Relaxed structures from a DFT study of an adatom of Co on free-standing monolayer 1T-SnS2

They can include metastable forms and reference structures, such as a clean host or a free molecule. Learned potentials proposed many of the starting structures, and made any amorphous part.

A slab (CoS72Sn36, charge -2, net moment 3 μB), relaxed in r2SCAN+rVV10:
109
Lattice="21.931 0 0 -10.9655 18.9928 0 0 0 19" pbc="T T F"
S 19.925 1.146 7.881
S 2.011 1.152 7.891
S 10.962 16.658 7.88
S 5.505 1.058 8.103
S 9.148 1.07 8.108
S 12.789 1.06 8.104
S 16.431 1.068 8.099
S 0.014 4.25 8.124
S 3.641 4.23 8.138
S 7.323 4.232 8.122
S 10.96 4.23 8.12
S 14.633 4.232 8.119
S 18.28 4.231 8.134
S -1.82 7.398 8.137
S 1.827 7.39 8.137
S 5.484 7.396 8.138
S 9.14 7.391 8.133
S 12.798 7.401 8.134
S 16.453 7.387 8.135
S -3.644 10.549 8.13
S -0.005 10.55 8.127
S 3.667 10.548 8.129
S 7.304 10.55 8.137
S 10.978 10.556 8.138
S 14.616 10.551 8.138
S -5.472 13.717 8.124
S -1.824 13.708 8.114
S 1.828 13.716 8.114
S 5.479 13.707 8.119
S 9.135 13.719 8.138
S 12.802 13.712 8.139
S -7.278 16.872 8.103
S -3.651 16.874 8.105
S 0.011 16.883 8.103
S 3.642 16.873 8.1
S 7.3 16.866 8.095
Sn 10.965 18.981 8.706
Sn 7.325 0 9.576
Sn 10.968 0.003 9.573
Sn 14.61 -0.002 9.572
Sn -1.812 3.172 9.602
Sn 1.816 3.172 9.606
Sn 5.487 3.171 9.587
Sn 9.141 3.171 9.587
Sn 12.796 3.171 9.585
Sn 16.45 3.169 9.584
Sn -3.649 6.335 9.61
Sn 0.003 6.34 9.615
Sn 3.654 6.336 9.613
Sn 7.312 6.336 9.603
Sn 10.968 6.337 9.598
Sn 14.624 6.335 9.601
Sn -5.481 9.499 9.605
Sn -1.825 9.498 9.601
Sn 1.83 9.499 9.601
Sn 5.485 9.499 9.605
Sn 9.14 9.502 9.609
Sn 12.795 9.502 9.609
Sn -7.305 12.665 9.607
Sn -3.651 12.661 9.592
Sn 0.002 12.662 9.585
Sn 3.655 12.661 9.589
Sn 7.308 12.664 9.605
Sn 10.967 12.668 9.605
Sn -9.121 15.84 9.599
Sn -5.467 15.824 9.588
Sn -1.822 15.828 9.575
Sn 1.827 15.828 9.573
Sn 5.471 15.822 9.584
Sn 9.123 15.837 9.592
Sn -7.279 18.986 9.559
Sn 7.282 18.984 9.551
S 3.649 2.086 11.033
S 14.627 2.114 11.048
S 18.269 2.084 11.028
S 0.009 14.777 11.047
S -5.448 17.931 11.043
S -1.815 17.943 11.046
S 1.818 17.935 11.042
S 5.45 17.938 11.039
S 0.006 2.111 11.075
S 7.324 2.115 11.052
S 10.959 2.111 11.05
S -1.828 5.3 11.081
S 1.831 5.291 11.083
S 5.49 5.276 11.073
S 9.141 5.27 11.064
S 12.793 5.28 11.064
S 16.444 5.264 11.068
S 7.303 8.444 11.076
S 10.976 8.442 11.075
S 14.613 8.443 11.075
S -3.65 8.45 11.075
S -0.007 8.454 11.076
S 3.668 8.45 11.076
S -5.476 11.613 11.072
S -1.825 11.607 11.062
S 1.826 11.617 11.063
S 5.479 11.604 11.07
S 9.142 11.615 11.079
S 12.79 11.605 11.078
S -7.283 14.774 11.066
S -3.649 14.772 11.056
S 3.636 14.773 11.053
S 7.3 14.773 11.063
S 10.956 14.8 11.054
S -8.999 17.93 11.12
S 9.008 17.924 11.104
Co 10.972 18.906 11.096

A slab (CoS72Sn36, charge -2, net moment 5 μB), relaxed in r2SCAN+rVV10:
109
Lattice="21.931 0 0 -10.9655 18.9928 0 0 0 19" pbc="T T F"
S 1.995 1.155 7.809
S 19.927 1.155 7.81
S 10.961 16.684 7.81
S 5.504 1.052 7.993
S 9.133 1.053 8
S 12.789 1.053 8
S 16.419 1.052 7.993
S -0.004 4.233 7.993
S 3.66 4.245 7.993
S 7.314 4.226 7.994
S 10.961 4.229 8.002
S 14.608 4.226 7.995
S 18.262 4.245 7.993
S -1.836 7.391 7.999
S 1.827 7.391 7.998
S 5.476 7.388 8
S 9.141 7.383 8.001
S 12.782 7.383 8.002
S 16.447 7.388 8.001
S 10.961 10.543 7.994
S -3.661 10.552 7.998
S -0.004 10.562 7.999
S 3.652 10.552 7.997
S 7.304 10.554 8
S 14.619 10.554 8.001
S -5.485 13.712 7.999
S -1.824 13.713 7.999
S 1.815 13.713 7.999
S 5.477 13.712 7.998
S 9.118 13.697 7.993
S 12.805 13.697 7.993
S -7.304 16.877 7.993
S -3.654 16.884 7.998
S -0.004 16.884 7.997
S 3.645 16.884 7.998
S 7.296 16.877 7.993
Sn 21.927 0.001 8.714
Sn 7.319 -0.001 9.47
Sn 10.961 0.001 9.471
Sn 14.604 -0.001 9.471
Sn -1.845 3.194 9.456
Sn 1.836 3.194 9.456
Sn 5.491 3.173 9.46
Sn 9.136 3.167 9.473
Sn 12.786 3.167 9.473
Sn 16.431 3.173 9.461
Sn -3.664 6.343 9.471
Sn -0.004 6.347 9.475
Sn 3.656 6.343 9.47
Sn 7.309 6.333 9.472
Sn 10.961 6.331 9.473
Sn 14.614 6.333 9.473
Sn -1.832 9.501 9.468
Sn 1.824 9.5 9.468
Sn 5.479 9.497 9.47
Sn 9.133 9.494 9.473
Sn 12.789 9.494 9.473
Sn 16.443 9.496 9.471
Sn 10.961 12.648 9.461
Sn -7.307 12.652 9.471
Sn -3.657 12.66 9.468
Sn -0.004 12.662 9.468
Sn 3.648 12.66 9.468
Sn 7.298 12.652 9.471
Sn -9.125 15.803 9.456
Sn -5.474 15.82 9.475
Sn -1.828 15.827 9.468
Sn 1.82 15.827 9.468
Sn 5.465 15.82 9.475
Sn 9.116 15.803 9.456
Sn -7.284 18.99 9.456
Sn 7.276 18.99 9.456
S 3.64 2.105 10.913
S 7.306 2.108 10.94
S 10.961 2.11 10.945
S 14.616 2.108 10.94
S 18.282 2.105 10.914
S -1.846 5.295 10.938
S 1.837 5.295 10.938
S 5.476 5.278 10.939
S 9.141 5.281 10.942
S 12.781 5.281 10.943
S 16.447 5.278 10.94
S -3.662 8.441 10.942
S 3.654 8.44 10.941
S 7.306 8.442 10.944
S 10.961 8.433 10.943
S 14.617 8.442 10.945
S -0.004 8.452 10.945
S -5.489 11.606 10.942
S -1.824 11.612 10.939
S 1.816 11.611 10.939
S 5.481 11.606 10.941
S 9.131 11.608 10.94
S 12.792 11.609 10.94
S -7.305 14.752 10.939
S -3.651 14.768 10.945
S -0.004 14.764 10.939
S 3.642 14.768 10.945
S 7.296 14.751 10.938
S 10.961 14.785 10.914
S -5.464 17.941 10.938
S -1.832 17.941 10.941
S 1.823 17.941 10.941
S 5.455 17.941 10.939
S -0.004 2.224 10.981
S -9.045 17.882 10.981
S 9.036 17.882 10.982
Co 21.927 0.001 11.191

A slab (CoS72Sn36, charge -2, net moment 1 μB), relaxed in HSE06:
109
Lattice="21.9573 0 0 -10.9787 19.0156 0 0 0 19" pbc="T T F"
S 2.024 1.168 7.812
S 19.938 1.168 7.813
S 10.981 16.682 7.813
S 5.518 1.049 8.018
S 16.444 1.049 8.019
S 9.149 1.054 8.019
S 12.812 1.054 8.019
S 0.002 4.241 8.016
S 7.327 4.23 8.015
S 10.981 4.234 8.022
S 14.634 4.23 8.016
S 3.668 4.253 8.018
S 18.294 4.253 8.019
S -1.831 7.4 8.016
S 1.835 7.4 8.015
S 5.488 7.396 8.019
S 9.158 7.392 8.022
S 12.804 7.392 8.022
S 16.474 7.396 8.02
S -3.657 10.565 8.012
S 0.002 10.576 8.013
S 3.661 10.565 8.012
S 7.319 10.568 8.019
S 10.981 10.558 8.016
S 14.642 10.568 8.02
S -5.485 13.729 8.016
S -1.818 13.729 8.013
S 1.822 13.729 8.012
S 5.489 13.729 8.015
S 9.131 13.716 8.019
S 12.831 13.716 8.019
S -7.305 16.896 8.016
S -3.652 16.904 8.015
S 0.002 16.903 8.012
S 3.656 16.904 8.015
S 7.309 16.896 8.016
Sn 0.002 0.001 8.691
Sn 7.329 -0.001 9.473
Sn 10.981 0 9.471
Sn 14.632 -0.001 9.474
Sn -1.831 3.184 9.471
Sn 1.835 3.184 9.47
Sn 5.496 3.173 9.466
Sn 9.151 3.17 9.476
Sn 12.81 3.17 9.476
Sn 16.465 3.173 9.466
Sn -3.66 6.347 9.474
Sn 0.002 6.349 9.478
Sn 3.664 6.347 9.473
Sn 7.322 6.34 9.476
Sn 10.981 6.339 9.475
Sn 14.64 6.339 9.477
Sn -5.487 9.509 9.472
Sn -1.828 9.51 9.466
Sn 1.832 9.51 9.466
Sn 5.491 9.509 9.471
Sn 9.151 9.508 9.476
Sn 12.81 9.508 9.477
Sn -7.311 12.672 9.474
Sn -3.656 12.677 9.466
Sn 0.002 12.678 9.465
Sn 3.66 12.677 9.466
Sn 7.315 12.672 9.474
Sn 10.981 12.672 9.466
Sn -9.137 15.838 9.471
Sn -5.479 15.842 9.478
Sn -1.826 15.846 9.466
Sn 1.83 15.846 9.466
Sn 5.483 15.842 9.479
Sn 9.141 15.837 9.471
Sn -7.303 19.012 9.47
Sn 7.308 19.012 9.471
S 3.657 2.111 10.914
S 7.325 2.112 10.927
S 10.981 2.115 10.93
S 14.637 2.111 10.928
S 18.304 2.111 10.915
S -1.846 5.31 10.926
S 1.85 5.31 10.925
S 5.491 5.287 10.927
S 9.16 5.288 10.929
S 12.801 5.288 10.929
S 16.47 5.287 10.928
S 10.981 8.441 10.929
S -3.66 8.451 10.926
S 0.002 8.463 10.928
S 3.665 8.452 10.925
S 7.322 8.452 10.93
S 14.639 8.452 10.931
S -5.489 11.619 10.926
S -1.82 11.626 10.92
S 1.825 11.626 10.92
S 5.493 11.619 10.925
S 9.147 11.619 10.928
S 12.814 11.619 10.928
S -7.303 14.761 10.926
S -3.648 14.786 10.928
S 0.002 14.782 10.92
S 3.652 14.785 10.928
S 7.306 14.761 10.925
S 10.981 14.796 10.915
S -5.454 17.962 10.925
S -1.827 17.963 10.925
S 1.831 17.963 10.925
S 5.458 17.962 10.925
S 0.003 2.281 11.023
S -9.001 17.877 11.023
S 9.005 17.876 11.024
Co 0.002 0.001 11.188

A slab (CoS72Sn36, charge +2, net moment 1 μB), relaxed in HSE06:
109
Lattice="21.9573 0 0 -10.9787 19.0156 0 0 0 19" pbc="T T F"
S 19.996 1.179 7.716
S 11.019 16.723 7.711
S 9.144 13.655 7.85
S 1.86 1.075 7.926
S 12.781 1.057 7.938
S 16.4 1.09 7.855
S 10.954 4.219 7.939
S 14.603 4.243 7.902
S 18.28 4.257 7.899
S 9.131 7.375 7.937
S 12.794 7.385 7.922
S 16.46 7.404 7.923
S 7.306 10.539 7.933
S 10.977 10.522 7.9
S -3.651 10.571 7.947
S 14.642 10.552 7.923
S 12.827 13.7 7.896
S 5.504 13.75 7.95
S 7.389 16.944 7.936
S 5.463 1.049 7.988
S 9.129 1.051 7.969
S 0.012 4.213 7.991
S 3.64 4.205 7.985
S 7.302 4.215 7.961
S -1.818 7.401 7.953
S 1.828 7.39 7.981
S 5.475 7.379 7.964
S 0.011 10.572 7.968
S 3.664 10.568 7.967
S -5.479 13.743 7.957
S -1.82 13.742 7.971
S 1.843 13.743 7.97
S -7.326 16.92 7.994
S -3.666 16.904 7.987
S 0.004 16.906 7.973
S 3.681 16.909 7.953
Sn 10.843 18.933 8.643
Sn 18.191 0.079 9.259
Sn 16.416 3.216 9.33
Sn 10.993 12.606 9.327
Sn 9.163 15.71 9.253
Sn 10.971 0 9.417
Sn 14.6 0.011 9.378
Sn 5.502 3.177 9.423
Sn 9.143 3.168 9.413
Sn 12.784 3.176 9.382
Sn -1.883 3.267 9.368
Sn 7.315 6.333 9.41
Sn 10.967 6.331 9.389
Sn 14.619 6.35 9.374
Sn -3.681 6.383 9.38
Sn -0.007 6.385 9.436
Sn 3.662 6.358 9.432
Sn -5.487 9.509 9.385
Sn -1.828 9.526 9.408
Sn 1.832 9.524 9.425
Sn 5.485 9.501 9.411
Sn 9.142 9.481 9.379
Sn 12.809 9.484 9.373
Sn -7.292 12.635 9.381
Sn 7.308 12.637 9.373
Sn -3.644 12.67 9.411
Sn 0.007 12.682 9.425
Sn 3.659 12.679 9.417
Sn -9.094 15.748 9.365
Sn -5.454 15.818 9.442
Sn -1.815 15.841 9.432
Sn 1.831 15.846 9.42
Sn 5.481 15.841 9.407
Sn -3.642 19.008 9.438
Sn 1.841 3.227 9.459
Sn -7.265 18.999 9.461
S 9.346 18.068 10.638
S 14.654 2.119 10.812
S 18.302 2.1 10.756
S 12.806 5.279 10.833
S 16.462 5.278 10.816
S 14.634 8.449 10.832
S -3.668 8.46 10.849
S 10.975 8.45 10.832
S 9.161 11.629 10.808
S 12.801 11.616 10.814
S 7.379 14.826 10.801
S 10.967 14.797 10.751
S 5.552 17.991 10.804
S 3.604 2.082 10.879
S 7.3 2.106 10.878
S 10.979 2.113 10.858
S -0.084 2.252 10.941
S -1.864 5.307 10.852
S 1.817 5.302 10.9
S 5.473 5.271 10.875
S 9.141 5.278 10.856
S -0.006 8.471 10.881
S 3.659 8.462 10.879
S 7.318 8.451 10.854
S -5.487 11.609 10.85
S -1.826 11.623 10.871
S 1.84 11.632 10.877
S 5.505 11.635 10.856
S -7.319 14.748 10.853
S -3.647 14.775 10.886
S 0.016 14.793 10.88
S 3.685 14.803 10.869
S -9.081 17.819 10.934
S -5.483 17.939 10.904
S -1.822 17.955 10.885
S 1.851 17.965 10.861
Co 0.183 0.111 11.289

A slab (CoS72Sn36, charge +2, net moment 3 μB), relaxed in HSE06:
109
Lattice="21.9573 0 0 -10.9787 19.0156 0 0 0 19" pbc="T T F"
S 1.986 1.148 7.472
S 5.576 1.09 7.621
S 3.731 4.284 7.622
S 20.035 1.049 7.663
S 9.184 1.06 7.715
S -0.008 4.162 7.736
S 11.001 4.233 7.721
S 14.632 4.228 7.729
S 18.266 4.229 7.708
S 7.373 4.257 7.676
S -1.826 7.377 7.744
S 1.823 7.387 7.733
S 5.509 7.424 7.714
S 9.166 7.411 7.72
S 12.816 7.4 7.727
S 16.469 7.397 7.735
S -3.66 10.564 7.75
S 10.978 10.559 7.728
S 14.64 10.565 7.734
S -5.503 13.747 7.744
S 12.795 13.706 7.707
S 10.925 16.827 7.663
S -7.379 16.928 7.734
S -3.669 16.902 7.732
S 16.473 1.046 7.771
S 12.823 1.053 7.752
S -0.004 10.561 7.758
S 3.657 10.571 7.758
S 7.323 10.58 7.751
S -1.835 13.733 7.758
S 1.829 13.734 7.776
S 9.141 13.745 7.771
S 5.489 13.751 7.795
S 0.004 16.899 7.758
S 3.673 16.895 7.795
S 7.34 16.915 7.859
Sn 0.124 0.072 8.597
Sn 3.794 0.061 9.025
Sn 1.949 3.255 9.028
Sn 5.566 3.214 9.088
Sn 20.048 3.199 9.134
Sn 12.794 15.764 9.133
Sn 7.372 0.007 9.152
Sn 10.988 0 9.197
Sn 9.18 3.183 9.162
Sn 12.805 3.176 9.193
Sn 16.425 3.183 9.183
Sn 10.99 6.345 9.179
Sn 14.634 6.347 9.184
Sn 0.003 6.357 9.194
Sn 3.692 6.382 9.152
Sn 7.346 6.36 9.161
Sn 18.285 6.356 9.186
Sn -5.489 9.509 9.193
Sn -1.83 9.513 9.204
Sn 1.828 9.516 9.202
Sn 5.494 9.516 9.196
Sn 9.152 9.502 9.191
Sn 12.813 9.5 9.184
Sn 10.968 12.634 9.182
Sn -3.656 12.675 9.203
Sn -0.004 12.675 9.219
Sn 3.647 12.67 9.229
Sn 7.3 12.656 9.229
Sn 14.646 12.658 9.185
Sn -5.472 15.841 9.193
Sn -1.824 15.842 9.202
Sn 1.817 15.84 9.23
Sn 3.631 19.011 9.229
Sn 18.227 0.002 9.269
Sn 5.455 15.827 9.282
Sn 9.115 15.785 9.27
S 0.018 1.966 10.479
S 3.65 2.107 10.495
S -9.265 18.049 10.478
S 7.308 2.123 10.585
S 10.974 2.119 10.639
S 18.322 2.124 10.642
S -1.812 5.242 10.622
S 1.85 5.233 10.586
S 5.493 5.268 10.585
S 9.151 5.284 10.619
S 12.814 5.288 10.638
S 16.479 5.277 10.635
S -3.654 8.444 10.648
S 3.659 8.436 10.641
S 7.322 8.446 10.638
S 10.986 8.455 10.637
S 14.643 8.455 10.641
S -5.494 11.631 10.648
S 12.809 11.634 10.634
S -7.346 14.827 10.622
S 11.001 14.807 10.642
S -5.523 18.003 10.584
S -1.844 17.967 10.642
S 14.64 2.122 10.658
S 0.004 8.435 10.654
S -1.837 11.617 10.662
S 1.82 11.608 10.672
S 5.48 11.604 10.675
S 9.158 11.618 10.656
S -3.673 14.802 10.654
S -0.017 14.789 10.672
S 3.634 14.776 10.705
S 7.307 14.756 10.714
S 1.81 17.96 10.676
S 5.454 17.967 10.714
S 9.022 17.887 10.801
Co 10.869 18.952 11.528

A slab (CoS72Sn36, charge +1, net moment 2 μB), relaxed in HSE06:
109
Lattice="21.9573 0 0 -10.9787 19.0156 0 0 0 19" pbc="T T F"
S 1.943 1.115 7.818
S 20.022 1.118 7.798
S 10.985 16.776 7.816
S 5.494 1.053 7.942
S 9.146 1.056 7.928
S 12.803 1.057 7.914
S 16.461 1.056 7.91
S 0.004 4.219 7.944
S 3.666 4.228 7.928
S 7.322 4.226 7.921
S 10.975 4.226 7.915
S 14.632 4.23 7.905
S 18.296 4.233 7.912
S -1.826 7.396 7.921
S 1.828 7.393 7.923
S 5.492 7.394 7.92
S 9.148 7.395 7.918
S 12.807 7.398 7.915
S 16.466 7.399 7.915
S -3.662 10.568 7.924
S -0.001 10.566 7.919
S 3.661 10.564 7.915
S 7.322 10.562 7.919
S 10.98 10.561 7.92
S 14.637 10.567 7.928
S -5.49 13.741 7.945
S -1.834 13.736 7.93
S 1.828 13.734 7.918
S 5.49 13.736 7.921
S 9.15 13.727 7.926
S 12.815 13.731 7.94
S -3.666 16.9 7.946
S -0.005 16.903 7.923
S 3.661 16.899 7.919
S 7.327 16.903 7.942
S -7.324 16.906 7.974
Sn -0.001 0 8.729
Sn 10.979 -0.001 9.373
Sn -1.853 3.221 9.378
Sn 1.853 3.221 9.391
Sn 5.511 3.181 9.377
Sn 9.155 3.173 9.376
Sn 12.803 3.172 9.364
Sn 16.447 3.181 9.351
Sn 7.325 6.342 9.374
Sn 10.979 6.339 9.366
Sn 14.633 6.342 9.364
Sn -3.669 6.36 9.368
Sn 0 6.369 9.385
Sn 3.669 6.36 9.377
Sn -5.488 9.508 9.374
Sn -1.83 9.517 9.371
Sn 1.831 9.516 9.368
Sn 5.489 9.508 9.369
Sn 9.149 9.501 9.373
Sn 12.809 9.501 9.375
Sn -7.305 12.658 9.393
Sn -3.652 12.673 9.385
Sn 0.001 12.677 9.372
Sn 3.653 12.673 9.367
Sn 7.306 12.658 9.375
Sn 10.98 12.652 9.375
Sn -9.115 15.8 9.41
Sn -5.464 15.832 9.415
Sn -1.822 15.842 9.386
Sn 1.822 15.843 9.369
Sn 5.463 15.832 9.382
Sn 9.116 15.8 9.388
Sn -7.261 19.01 9.412
Sn -3.636 19.013 9.393
Sn 3.637 19.013 9.366
Sn 7.263 19.01 9.376
S 3.64 2.108 10.823
S 7.319 2.117 10.833
S 10.983 2.114 10.822
S 14.644 2.114 10.81
S 18.313 2.104 10.797
S -1.841 5.306 10.828
S 1.837 5.309 10.835
S 5.488 5.283 10.827
S 9.151 5.284 10.822
S 12.81 5.281 10.814
S 16.469 5.277 10.811
S 10.979 8.449 10.822
S 14.64 8.448 10.822
S -3.66 8.456 10.824
S 0.001 8.464 10.829
S 3.661 8.461 10.824
S 7.318 8.453 10.823
S -5.482 11.611 10.838
S -1.824 11.619 10.83
S 1.83 11.621 10.822
S 5.482 11.616 10.823
S 9.148 11.622 10.825
S 12.805 11.619 10.832
S 0.005 14.787 10.829
S 3.649 14.784 10.827
S 7.3 14.771 10.833
S 10.973 14.809 10.82
S -1.817 17.958 10.838
S 1.827 17.957 10.823
S 5.464 17.957 10.826
S -0.005 2.229 10.861
S -7.304 14.767 10.859
S -3.644 14.781 10.851
S -9.051 17.902 10.886
S 9.048 17.906 10.858
S -5.461 17.957 10.86
Co -0.003 0.003 11.202

A slab (CoS72Sn36, charge +1, net moment 4 μB), relaxed in HSE06:
109
Lattice="21.9573 0 0 -10.9787 19.0156 0 0 0 19" pbc="T T F"
S 3.726 4.264 7.438
S 14.569 4.264 7.437
S 9.148 13.654 7.438
S 1.8 1.043 7.536
S 9.148 1.049 7.51
S 16.496 1.043 7.534
S 5.486 1.055 7.509
S 12.809 1.055 7.509
S -0.026 4.206 7.535
S 7.328 4.227 7.494
S 10.967 4.227 7.494
S 18.322 4.207 7.534
S -1.831 7.374 7.527
S 1.827 7.393 7.509
S 5.495 7.402 7.494
S 9.148 7.394 7.493
S 12.8 7.402 7.494
S 16.469 7.393 7.509
S -3.661 10.564 7.52
S -0.001 10.564 7.52
S 3.653 10.567 7.511
S 7.315 10.553 7.494
S 10.981 10.553 7.494
S 14.642 10.567 7.51
S -5.49 13.732 7.52
S -1.831 13.733 7.523
S 1.828 13.732 7.52
S 5.488 13.735 7.509
S 12.807 13.735 7.51
S -7.338 16.912 7.528
S -3.66 16.902 7.52
S -0.002 16.902 7.52
S 3.676 16.912 7.527
S 7.322 16.933 7.535
S 10.974 16.933 7.536
S 20.127 1.056 7.607
Sn 1.954 3.241 8.845
Sn 16.341 3.241 8.843
Sn 9.148 15.7 8.844
Sn 5.526 3.171 8.946
Sn 12.77 3.171 8.945
Sn 7.325 6.342 8.949
Sn 10.97 6.342 8.949
Sn 3.679 6.369 8.946
Sn 14.616 6.369 8.945
Sn 9.148 9.498 8.949
Sn 7.301 12.642 8.946
Sn 10.994 12.642 8.946
Sn -1.831 3.207 8.988
Sn 9.148 3.168 8.958
Sn -3.671 6.358 8.977
Sn 0.009 6.358 8.977
Sn -5.49 9.516 8.964
Sn -1.831 9.513 8.974
Sn 1.828 9.516 8.964
Sn 5.488 9.507 8.958
Sn 12.807 9.507 8.958
Sn -7.312 12.672 8.964
Sn -3.659 12.678 8.973
Sn -0.004 12.678 8.973
Sn 3.65 12.672 8.964
Sn -9.138 15.827 8.978
Sn -5.486 15.843 8.974
Sn -1.831 15.843 8.973
Sn 1.824 15.843 8.974
Sn 5.475 15.827 8.977
Sn -10.946 18.996 8.989
Sn -7.298 19.013 8.978
Sn -3.653 19.01 8.964
Sn -0.009 19.01 8.964
Sn 3.636 19.014 8.977
Sn 7.284 18.995 8.988
S 3.662 2.133 10.39
S 7.316 2.113 10.413
S 10.98 2.113 10.413
S 14.633 2.133 10.389
S -1.831 5.285 10.435
S 1.849 5.274 10.39
S 5.488 5.281 10.392
S 9.148 5.287 10.404
S 12.808 5.281 10.391
S 16.446 5.274 10.389
S -3.671 8.447 10.427
S 0.008 8.447 10.427
S 3.658 8.448 10.413
S 7.323 8.448 10.404
S 10.973 8.448 10.404
S 14.638 8.448 10.413
S -5.491 11.619 10.422
S -1.831 11.621 10.426
S 1.829 11.62 10.422
S 5.49 11.622 10.413
S 9.148 11.621 10.392
S 12.806 11.622 10.413
S -7.328 14.783 10.428
S -3.66 14.789 10.426
S -0.002 14.789 10.426
S 3.666 14.783 10.427
S 7.334 14.775 10.39
S 10.961 14.775 10.39
S -9.147 17.957 10.436
S -5.489 17.969 10.427
S -1.831 17.959 10.422
S 1.827 17.969 10.427
S 5.485 17.957 10.435
S -0.057 2.08 10.564
S 18.351 2.08 10.562
S 9.147 18.023 10.563
Co 20.124 1.056 11.563

A slab (CoS72Sn36, net moment 1 μB), relaxed in HSE06:
109
Lattice="21.9573 0 0 -10.9787 19.0156 0 0 0 19" pbc="T T F"
S 2.004 1.157 7.891
S 19.98 1.154 7.885
S 10.989 16.726 7.885
S -3.657 10.565 8.047
S 5.487 1.05 8.111
S 16.473 1.045 8.099
S 9.147 1.059 8.091
S 12.811 1.057 8.087
S 0.006 4.245 8.078
S 3.653 4.227 8.111
S 7.313 4.223 8.096
S 10.973 4.223 8.087
S 14.633 4.222 8.075
S 18.292 4.236 8.069
S -1.824 7.404 8.056
S 1.834 7.4 8.077
S 5.491 7.392 8.092
S 9.143 7.392 8.088
S 12.803 7.392 8.074
S 16.462 7.395 8.059
S 0.008 10.569 8.056
S 3.667 10.566 8.074
S 7.321 10.566 8.089
S 10.973 10.562 8.076
S 14.635 10.559 8.06
S -5.478 13.734 8.057
S -1.822 13.738 8.056
S 1.837 13.738 8.067
S 5.491 13.738 8.088
S 9.142 13.743 8.101
S 12.814 13.723 8.07
S -7.299 16.899 8.078
S -3.653 16.904 8.077
S 0.005 16.908 8.073
S 3.664 16.902 8.087
S 7.311 16.898 8.099
Sn 0.009 0.005 8.712
Sn 10.98 -0.001 9.534
Sn -1.833 3.206 9.522
Sn 9.146 3.169 9.544
Sn 12.807 3.169 9.535
Sn 16.464 3.172 9.525
Sn 3.658 6.347 9.545
Sn 7.317 6.336 9.545
Sn 10.976 6.337 9.532
Sn 14.636 6.339 9.521
Sn -3.663 6.358 9.511
Sn -0.002 6.362 9.53
Sn -5.487 9.509 9.504
Sn -1.828 9.516 9.5
Sn 1.832 9.515 9.517
Sn 5.489 9.509 9.535
Sn 9.148 9.506 9.537
Sn 12.808 9.506 9.522
Sn -7.304 12.665 9.512
Sn -3.652 12.674 9.5
Sn 0.004 12.679 9.506
Sn 3.66 12.678 9.525
Sn 7.314 12.676 9.546
Sn 10.979 12.672 9.527
Sn -9.119 15.825 9.522
Sn -5.47 15.833 9.531
Sn -1.822 15.845 9.517
Sn 1.83 15.846 9.525
Sn -3.652 19.01 9.545
Sn 3.656 19.012 9.544
Sn 1.808 3.186 9.564
Sn 5.486 3.167 9.55
Sn 5.481 15.842 9.554
Sn 9.136 15.854 9.563
Sn -7.314 18.988 9.565
Sn 7.32 19.001 9.563
S 3.63 2.096 10.989
S 7.317 2.112 10.998
S 10.98 2.112 10.988
S 14.64 2.119 10.985
S 18.317 2.122 10.962
S -1.851 5.33 10.967
S 1.829 5.315 10.992
S 5.487 5.28 10.998
S 9.151 5.283 10.991
S 12.81 5.285 10.978
S 16.467 5.288 10.967
S -3.662 8.467 10.956
S -0.003 8.473 10.968
S 3.658 8.464 10.983
S 7.319 8.453 10.989
S 10.982 8.451 10.979
S 14.643 8.454 10.964
S -5.477 11.61 10.956
S -1.827 11.622 10.953
S 1.827 11.624 10.967
S 5.483 11.616 10.986
S 9.156 11.62 10.987
S 12.814 11.617 10.968
S -7.288 14.748 10.968
S -3.642 14.776 10.968
S 0.002 14.786 10.967
S 3.648 14.783 10.986
S 7.302 14.772 11.001
S 10.996 14.803 10.963
S -5.46 17.942 10.992
S 9.116 17.941 11.002
S -1.82 17.952 10.982
S 1.823 17.956 10.985
S 5.465 17.954 11.001
Co 0.084 0.049 11.115
S -0.054 2.285 11.054
S -9.028 17.828 11.053
